First-principles data

- monoclinic ZnNi₄O₅ in C2/m, at T = 300 K: r2SCAN+U κ_lat 19 W/m-K, lattice thermal conductivity κl in the absence of isotopic disorder 20 W/m-K, lattice thermal conductivity of a polycrystal with 100 nm grains 9.8 W/m-K, phonon thermal diffusivity 5.3 mm²/s, constant-volume heat capacity 3.66 MJ/(m³ K), heat-capacity-weighted anharmonic phonon linewidth as a percentage of frequency 2.1
- SrMn2As2 in I4/mmm, at 300 K: r2SCAN κL,a 4.0 W/m-K, κL,b 4.0 W/m-K, c-axis phonon thermal conductivity kph 1.8 W/m-K
- monoclinic LaYO₂(O₂) in Cm, at T = 300 K: r2SCAN κ_lat 8.5 W/m-K, lattice thermal conductivity κl in the absence of isotopic disorder 8.5 W/m-K, lattice thermal conductivity of a polycrystal with 100 nm grains 5.5 W/m-K, phonon thermal diffusivity 3.5 mm²/s, constant-volume heat capacity 2.39 MJ/(m³ K), heat-capacity-weighted anharmonic phonon linewidth as a percentage of frequency 1.9
- monoclinic ScO₂ in C2/m, at T = 600 K: r2SCAN κL,a 12 W/m-K, κL,b 11 W/m-K, c-axis phonon thermal conductivity kph 10 W/m-K
- orthorhombic Sr₅Sn₂P₆ in Pbam, at T = 300 K: r2SCAN+rVV10 κL,a 2.3 W/m-K, κL,b 2.3 W/m-K, c-axis phonon thermal conductivity kph 4.7 W/m-K
- rosiaite-type PbSb₂O₆, at T = 300 K: r2SCAN κ_lat 5.5 W/m-K, lattice thermal conductivity κl in the absence of isotopic disorder 5.5 W/m-K, lattice thermal conductivity of a polycrystal with 100 nm grains 4.6 W/m-K, phonon thermal diffusivity 2.6 mm²/s, constant-volume heat capacity 2.13 MJ/(m³ K), heat-capacity-weighted anharmonic phonon linewidth as a percentage of frequency 1.2
- Hf3NiPd3As4 in Pm, at 600 K: r2SCAN (remark: metallic, and in good metals electrons carry most of the heat; the lattice part leaves out scattering by electrons, so may be too high) κ_lat 1.5 W/m-K, lattice thermal conductivity κl in the absence of isotopic disorder 1.5 W/m-K, lattice thermal conductivity of a polycrystal with 100 nm grains 1.1 W/m-K, phonon thermal diffusivity 0.62 mm²/s, constant-volume heat capacity 2.34 MJ/(m³ K), heat-capacity-weighted anharmonic phonon linewidth as a percentage of frequency 4.2
- monoclinic Zn₂CoTeO₆ in C2/c, at T = 600 K: r2SCAN+U κ_lat 5.2 W/m-K, lattice thermal conductivity κl in the absence of isotopic disorder 5.2 W/m-K, lattice thermal conductivity of a polycrystal with 100 nm grains 3.4 W/m-K, phonon thermal diffusivity 1.6 mm²/s, constant-volume heat capacity 3.33 MJ/(m³ K), heat-capacity-weighted anharmonic phonon linewidth as a percentage of frequency 3.9
- orthorhombic Ba₃BPS₇ in Pnma, at T = 300 K: r2SCAN+rVV10 κL,a 0.65 W/m-K, κL,b 0.77 W/m-K, c-axis phonon thermal conductivity kph 0.65 W/m-K
- open-framework Si (Si24) in Cmcm, at 300 K: r2SCAN κL,a 93 W/m-K, κL,b 66 W/m-K, c-axis phonon thermal conductivity kph 36 W/m-K; vs measured: Si (diamond cubic, Fd-3m): thermal conductivity 150 W/(m K) (300 K); Si (diamond, Fd-3m): thermal conductivity 1.5 W/(cm K), or 150 W/(m K)
- hexagonal MnScO₃, at T = 600 K: r2SCAN+U κL,a 3.8 W/m-K, κL,b 3.8 W/m-K, c-axis phonon thermal conductivity kph 6.2 W/m-K
- tetragonal Zr₂Ni₂AlBi in I4̄2d, at T = 600 K: r2SCAN κ_lat 4.3 W/m-K, lattice thermal conductivity κl in the absence of isotopic disorder 4.3 W/m-K, lattice thermal conductivity of a polycrystal with 100 nm grains 3.0 W/m-K, phonon thermal diffusivity 2.0 mm²/s, constant-volume heat capacity 2.16 MJ/(m³ K), heat-capacity-weighted anharmonic phonon linewidth as a percentage of frequency 1.4
- Nb21S8 in I4/m, at 600 K: r2SCAN (remark: metallic, and in good metals electrons carry most of the heat; the lattice part leaves out scattering by electrons, so may be too high) κ_lat 4.0 W/m-K, lattice thermal conductivity κl in the absence of isotopic disorder 4.0 W/m-K, lattice thermal conductivity of a polycrystal with 100 nm grains 3.1 W/m-K, phonon thermal diffusivity 1.6 mm²/s, constant-volume heat capacity 2.45 MJ/(m³ K), heat-capacity-weighted anharmonic phonon linewidth as a percentage of frequency 1.7
- orthorhombic PdSnS in Pca2₁, at T = 600 K: r2SCAN κ_lat 5.5 W/m-K, lattice thermal conductivity κl in the absence of isotopic disorder 5.6 W/m-K, lattice thermal conductivity of a polycrystal with 100 nm grains 3.3 W/m-K, phonon thermal diffusivity 2.7 mm²/s, constant-volume heat capacity 2.07 MJ/(m³ K), heat-capacity-weighted anharmonic phonon linewidth as a percentage of frequency 1.5
- Ba2MnTaO6 in I4/mmm, at 600 K: r2SCAN+U κL,a 3.8 W/m-K, κL,b 3.8 W/m-K, c-axis phonon thermal conductivity kph 2.8 W/m-K
- monoclinic BaTiGe₂O₇ in C2, at T = 600 K: r2SCAN κL,a 2.1 W/m-K, κL,b 1.4 W/m-K, c-axis phonon thermal conductivity kph 2.3 W/m-K
- tetragonal MnGa₂Se₄ in I4̄, at T = 600 K: r2SCAN κ_lat 3.0 W/m-K, lattice thermal conductivity κl in the absence of isotopic disorder 3.1 W/m-K, lattice thermal conductivity of a polycrystal with 100 nm grains 2.0 W/m-K, phonon thermal diffusivity 1.9 mm²/s, constant-volume heat capacity 1.62 MJ/(m³ K), heat-capacity-weighted anharmonic phonon linewidth as a percentage of frequency 2.1
- rhombohedral Li₁₆Nb₂ON₈ in R3̄, at T = 300 K: r2SCAN κL,a 5.3 W/m-K, κL,b 5.3 W/m-K, c-axis phonon thermal conductivity kph 5.1 W/m-K
- hexagonal Ba₄OCl₆ in P6₃mc, at T = 300 K: r2SCAN+rVV10 κL,a 0.95 W/m-K, κL,b 0.95 W/m-K, c-axis phonon thermal conductivity kph 0.94 W/m-K
- monoclinic YbNbO₄ in C2/c, at T = 600 K: r2SCAN κL,a 3.1 W/m-K, κL,b 2.5 W/m-K, c-axis phonon thermal conductivity kph 3.1 W/m-K
- orthorhombic Ca₂Cr₂O₅ in Ima2, at T = 600 K: r2SCAN+U κL,a 2.3 W/m-K, κL,b 2.3 W/m-K, c-axis phonon thermal conductivity kph 2.1 W/m-K
- KBa3NbO6 in R-3c, at 300 K: r2SCAN κ_lat 2.8 W/m-K, lattice thermal conductivity κl in the absence of isotopic disorder 2.8 W/m-K, lattice thermal conductivity of a polycrystal with 100 nm grains 2.0 W/m-K, phonon thermal diffusivity 1.4 mm²/s, constant-volume heat capacity 2.05 MJ/(m³ K), heat-capacity-weighted anharmonic phonon linewidth as a percentage of frequency 2.8
- orthorhombic SrGa₂Te₂Se₂ in Cccm, at T = 600 K: r2SCAN+rVV10 κL,a 1.3 W/m-K, κL,b 0.65 W/m-K, c-axis phonon thermal conductivity kph 0.55 W/m-K
- tetragonal AgZn₂BO₄ in I4̄2m, at T = 600 K: r2SCAN κL,a 3.4 W/m-K, κL,b 3.4 W/m-K, c-axis phonon thermal conductivity kph 2.4 W/m-K
- monoclinic Sr₂ZnAsN in P2₁/m, at T = 600 K: r2SCAN κ_lat 1.9 W/m-K, lattice thermal conductivity κl in the absence of isotopic disorder 1.9 W/m-K, lattice thermal conductivity of a polycrystal with 100 nm grains 1.5 W/m-K, phonon thermal diffusivity 1.0 mm²/s, constant-volume heat capacity 1.79 MJ/(m³ K), heat-capacity-weighted anharmonic phonon linewidth as a percentage of frequency 3.8
- trigonal AlSnSbO₆ in P3̄1c, at T = 300 K: r2SCAN κ_lat 25 W/m-K, lattice thermal conductivity κl in the absence of isotopic disorder 25 W/m-K, lattice thermal conductivity of a polycrystal with 100 nm grains 12 W/m-K, phonon thermal diffusivity 9.2 mm²/s, constant-volume heat capacity 2.71 MJ/(m³ K), heat-capacity-weighted anharmonic phonon linewidth as a percentage of frequency 0.65
- double perovskite Ba2MnMoO6 in Fm-3m, at 600 K: r2SCAN+U κ_lat 2.0 W/m-K, lattice thermal conductivity κl in the absence of isotopic disorder 2.0 W/m-K, lattice thermal conductivity of a polycrystal with 100 nm grains 1.8 W/m-K, phonon thermal diffusivity 0.69 mm²/s, constant-volume heat capacity 2.84 MJ/(m³ K), heat-capacity-weighted anharmonic phonon linewidth as a percentage of frequency 7.1
- monoclinic Ba₃In₂P₄ in C2/c, at T = 300 K: r2SCAN+rVV10 κ_lat 1.6 W/m-K, lattice thermal conductivity κl in the absence of isotopic disorder 1.6 W/m-K, lattice thermal conductivity of a polycrystal with 100 nm grains 1.0 W/m-K, phonon thermal diffusivity 1.2 mm²/s, constant-volume heat capacity 1.31 MJ/(m³ K), heat-capacity-weighted anharmonic phonon linewidth as a percentage of frequency 1.9
- tetragonal ZnIn₂Se₄ in P4̄2m, at T = 600 K: r2SCAN+rVV10 κL,a 2.8 W/m-K, κL,b 2.8 W/m-K, c-axis phonon thermal conductivity kph 2.7 W/m-K
- monoclinic Mg₂Rh₃O₈ in C2/m, at T = 300 K: r2SCAN κL,a 6.6 W/m-K, κL,b 11 W/m-K, c-axis phonon thermal conductivity kph 13 W/m-K
- BaMg3(CO3)4 in R32, at 300 K: r2SCAN κ_lat 2.6 W/m-K, lattice thermal conductivity κl in the absence of isotopic disorder 2.6 W/m-K, lattice thermal conductivity of a polycrystal with 100 nm grains 2.3 W/m-K, phonon thermal diffusivity 1.1 mm²/s, constant-volume heat capacity 2.36 MJ/(m³ K), heat-capacity-weighted anharmonic phonon linewidth as a percentage of frequency 2.4
- hexagonal ordered W₀.₅Mo₀.₅Se₂ in P6̄m2, at T = 600 K: r2SCAN+rVV10 κ_lat 17 W/m-K, lattice thermal conductivity κl in the absence of isotopic disorder 17 W/m-K, lattice thermal conductivity of a polycrystal with 100 nm grains 9.7 W/m-K, phonon thermal diffusivity 8.4 mm²/s, constant-volume heat capacity 1.96 MJ/(m³ K), heat-capacity-weighted anharmonic phonon linewidth as a percentage of frequency 0.58